the transfer of one chlorine atom from adsorbed Al(N(CH3)2)Cl2 to the Al/Sc-terminated Al3Sc(111) surface leaving adsorbed Al(N(CH3)2)Cl was studied in harmonic transition-state theory on optB88-vdW//rev-vdW-DF2 (remark: the same calculation in rev-vdW-DF2 missed its lab check on barriers), where its log10 of the forward rate constant in s⁻¹ (200 °C) equals 10.0, its log10 of the forward rate constant in s⁻¹ (300 °C) equals 10.6, its log10 of the forward rate constant in s⁻¹ (400 °C) equals 11.0, its log10 of the backward rate constant in s⁻¹ (300 °C, per site at unit coverages) equals 9.4 and its log10 of the reaction probability per collision from the gas (300 °C) equals 0.0.

Within ωB97M-V//ωB97X-D3(BJ), the gas-phase abstraction AlH(CH3)2 + H → Al(CH3)2 + H2 is found to have a Eckart tunneling factor at the highest transition state (100 °C) of 1, a Eckart tunneling factor at the highest transition state (200 °C) of 1, a Eckart tunneling factor at the highest transition state (300 °C) of 1 and a Eckart tunneling factor at the highest transition state (400 °C) of 1.

germanium (Ge) (Fd-3m) (uniaxial tension along [100] superimposed on a constant hydrostatic tensile stress of 2 GPa, other stress components relaxed, stress and strain relative to the hydrostatic state) was studied in DFT (r2SCAN), where its transverse strain (along [010], at 30% tensile strain) equals -4.0 % and its transverse strain (along [010], at 32.5% tensile strain) equals -5.0 %.

Within rev-vdW-DF2//r2SCAN+rVV10, the reaction GeH4(g) → GeH3* + H* (dissociative adsorption; GeH3 goes to the C atom and H to the Si atom) at an atom of a step's edge and a top atom bonded to it (bare C and bare Si) on H-covered 4H-SiC(0001) with bilayer steps, apart from the reacting sites (A = 2.62 nm² per surface cell) (remark: r2SCAN+rVV10 missed its lab check on barriers) is found to have an activation barrier (from the adsorbed state) of 0.30 eV, a transition-state energy (relative to the separated reactants) of -0.15 eV and a reverse barrier of 2.16 eV.

W in an interstitial position in argutite (germanium oxide) was studied in DFT (r2SCAN) (remark: the spin is unsure; a lower state may be missing; this charge state isn't settled), where its local moment on the W atom (charge +3, in its PAW sphere) equals 0.86 μB and its local moment on the W atom (charge +2, in its PAW sphere) equals 1.66 μB.

the aqueous cleavage of the Si-N bond of Si(NH2)3-NH2 (a cluster model of silicon nitride) by water (helped by HF) (3 further explicit waters, etchant at 1 mol/L, associative path) was studied in ωB97M-V/C-PCM//B3LYP-D4 (remark: this method missed its lab check; ωB97M-V's Si-N barriers are far below those from measured etch rates), where its Gibbs energy barrier at 25 °C (largest rise from the reactants or any minimum reached first, even off the path) equals 69.2 kJ/mol and its log10 of the Eyring rate per bond in s⁻¹ (25 °C, 1 mol/L of etchant) equals 0.7.

Within PBE0-D3(BJ)/SMD//B3LYP-D4, the Si–C bond-breaking reaction of Si(OH)3-CH2SiH3 (a cluster modeling SiC or SiCO) with F⁻ in water (no further explicit waters, etchant at 1 mol/L, associative path) (remark: this method missed its lab check; the change with temperature is unreliable; B3LYP-D4 and ωB97M-V disagree, so the saddle may be misplaced; with so few waters the separated reactants lie too high, so the etchant seems too reactive) is found to have a log10 of the Eyring rate per bond in s⁻¹ (80 °C, 1 mol/L of etchant) of -0.5.

The Ru solute atom at the (111) surface of copper (Cu) (Fm-3m) (Ru_Cu substitution in the A-step edge row, unreconstructed (557) vicinal with 12.4 Å wide terraces, 1 Ru per 7.6 Å of step) was studied in DFT (PBEsol) (remark: converged only to about 0.04 eV), where its change in the work function from the clean surface's equals 0.10 eV.

an O vacancy near the interface of orthorhombic Hf0.5Zr0.5O2(100) on amorphous SiO2 (site with 1 Hf and 1 Si neighbors in amorphous SiO2, 0.6 Å away from interface 1) was studied in hybrid DFT (HSE06) (remark: one site in one model; one charge is only metastable; includes a wider rearrangement of the stack; not converged with the cell's size; this method missed its lab check), where its transition level above valence band of orthorhombic Hf0.5Zr0.5O2 (+2/+1) equals 5.61 eV, its transition level below conduction band of orthorhombic Hf0.5Zr0.5O2 (+2/+1) equals -0.04 eV, its transition level above valence band of amorphous SiO2 (+2/+1) equals 6.16 eV and its transition level below conduction band of amorphous SiO2 (+2/+1) equals 1.31 eV.

Within rev-vdW-DF2//r2SCAN+rVV10, Cl-substituted GaN(0001) (1.0 OH replaced per nm², top Ga initially 75% OH-capped and 25% H2O-capped) (surface area of 1.05 nm² per cell) (remark: the polar slab has an unscreened field; the starting surface has a lower form) is found to have a shift of the vacuum level from the unmodified surface (against the potential deep in the slab) of 0.12 eV.

Se on a lattice site in cubic diamond (carbon) (lowest-energy structure taken separately for each charge) was studied in DFT (r2SCAN), where its relaxation volume (charge +2, Fermi level at the valence band top) equals 11.6 Å³, its relaxation volume (charge +2, Fermi level at the conduction band bottom) equals 13.3 Å³, its slope of the formation energy with tensile biaxial strain in the (001) plane (charge +2, Fermi level at the valence band top) equals -585 meV/% and its slope of the formation energy with tensile strain under uniaxial stress along [110] (charge +2, Fermi level at the valence band top) equals -289 meV/%.

Within rev-vdW-DF2, H2 adsorbed on (110)-oriented, Al/Ni-terminated NiAl after prior adsorption of 8.5 O atoms per nm² (in-plane cell area 0.94 nm²) (remark: this method missed its lab check on clean surfaces) is found to have an adsorption energy (negative if bound) of -0.08 eV and a change in adsorption energy from the clean surface (positive if weaker) of -0.04 eV.

One NH3 molecule in a-SiOCN containing 11 at.% H (Si40O40N18C10H14 cell) (at rest in the lowest-energy site of one cell, centered 1.99 Å from the nearest atom of the pristine glass, shortest contact N–H 1.87 Å) was studied in r2SCAN+rVV10 (remark: the glass is a bond-switching model), where its harmonic wavenumber of the guest with the glass held still (7th highest mode) equals 430 cm-1, its harmonic wavenumber of the guest with the glass held still (8th highest mode) equals 400 cm-1, its harmonic wavenumber of the guest with the glass held still (9th highest mode) equals 210 cm-1, its harmonic wavenumber of the guest with the glass held still (10th highest mode) equals 200 cm-1, its harmonic wavenumber of the guest with the glass held still (11th highest mode) equals 140 cm-1 and its harmonic wavenumber of the guest with the glass held still (12th highest mode) equals 130 cm-1.

Within transition-state theory on r2SCAN+rVV10, the etch step (*O)3Si(OH) + HF(g) + HF(g) → (*O)3SiF + HF(g) + H2O(g) (HF replacing OH, with a second HF as the proton's relay) on α-cristobalite SiO2(101) with 4.9 single silanols per nm² (1.63 nm² cell) (remark: this method missed its lab check on barriers; the products lie above the transition state) is found to have a log10 of the rate constant of crossing the barrier in s⁻¹ (from the adsorbed state, 25 °C) of -0.1, a log10 of the rate constant of crossing the barrier in s⁻¹ (from the adsorbed state, 250 °C) of 4.8 and a log10 of the rate constant of crossing the barrier in s⁻¹ (from the adsorbed state, 600 °C) of 7.4.

Within rev-vdW-DF2, the transfer of the cyclopentadienyl ring from adsorbed CpAl(CH3CH(CH2)CH3)2 to the Al/Co-terminated CoAl(110) surface to leave adsorbed Al(CH3CH(CH2)CH3)2 (remark: this method missed its lab check; the barrier may be too low, as DFT didn't follow the whole path) is found to have an activation barrier from the adsorbed reactant of 0.61 eV and an energy of the transition state relative to the gas-phase reactant of -2.39 eV.

Within HSE06 ΔSCF on r2SCAN geometries, a vacancy of O in Si2N2O (Cmc21) (charge 0, atom: Si with 3 N at 1.75 to 1.76 Å, 1.4 Å from the defect) (remark: such values missed their lab check; the frozen core may make Si's shifts 10 to 20% too large) is found to have a core-level Si 2p binding-energy shift (relative to the perfect crystal) of -0.42 eV.

Within PBE0-D3(BJ), the gas-phase reaction CH2CHCHO → CH2CH + HCO (remark: not checked against measurements) is found to have a reaction enthalpy at 298 K of 401.6 kJ/mol and a reaction entropy at 298 K and 1 bar of 180 J/(mol K).

Ag on Zn's site next to interstitial H in wurtzite ZnO (P63mc) (charge 0, Cs symmetry) was studied in HSE06 at r2SCAN's lattice, where its bond length H-O (at the defect) equals 0.972 Å.

Within DD-r2SCAN, C in an interstitial position in beta-gallia (lowest-energy structure taken separately for each charge) (remark: not checked against measurements) is found to have a relaxation volume (charge +4, Fermi level at the valence band top) of 13.6 Å³, a relaxation volume (charge +4, Fermi level at the conduction band bottom) of 42.3 Å³, a slope of the formation energy with tensile biaxial strain in the (001) plane (charge +4, Fermi level at the valence band top) of -100 meV/% and a slope of the formation energy with tensile strain under uniaxial stress along [100] (charge +4, Fermi level at the valence band top) of 62 meV/%.

Within rev-vdW-DF2, an ordered monolayer of the amine C8H19N (R-NH2 → RNH2*, R = octyl) on unmodified molybdenum (110) (4.77 molecules/nm², 1 per cell) (remark: not checked against measurements) is found to have a reaction energy per molecule (from the uncoated surface and the gas, negative if favourable) of -1.61 eV, a reaction energy per area (from the uncoated surface and the gas, negative if favourable) of -7.7 eV/nm² and a work function of the uncoated surface of 4.83 eV.

O on N's site next to a vacancy of Al in wurtzite AlN (P63mc) (charge +1, spin 3/2, about Cs symmetry, nucleus: Al with 4 N at 1.88 to 1.90 Å, 1.9 Å from the atom with the most spin, mean of 2 alike) was studied in DD-PBE0 on HSE06 geometries (remark: a state with opposed spins is lower; the ground state is unsure; the isotropic part lacks core polarization), where its isotropic ²⁷Al hyperfine coupling a equals -8.72 MHz and its axial ²⁷Al hyperfine coupling b (A∥ = a + 2b) equals 0.44 MHz.

Within PBE0-D3(BJ)//ωB97X-D3(BJ), the electron-induced loss of a singly charged fluorine cation from gas-phase C2F2 leaving neutral C2F and 2 free electrons (parent molecule: difluoroacetylene) is found to have a thermochemical threshold energy at 0 K of 22.81 eV.

Within r2SCAN+rVV10, tetragonal (P42/nmc) HfO2 with Pr on 6.25% of the cation sites and compensating vacancies on 1.56% of the O sites (stress-free, one quasi-random Hf30Pr2O63 cell) (remark: this method missed its lab check; the tetragonal cell is distorted, and is tetragonal only on average; the cell is held, and may deform if free; linear only in small fields) is found to have a mean static permittivity (at fixed strain) of 42.0, a lowest principal static permittivity (at fixed strain) of 20.7, a middle principal static permittivity (at fixed strain) of 39.4 and a highest principal static permittivity (at fixed strain) of 66.1.

An O atom (bonded to 3 In and 1 Zn at 1.99 to 2.28 Å) in In-Zn-O in the amorphous phase (In:Zn at. ratio 2:1) (no defects, quench #2) was studied in LAK on r2SCAN geometries (remark: such values missed their lab check; a learned potential made the glass), where its quadrupole coupling C_Q of ¹⁷O equals -0.92 MHz.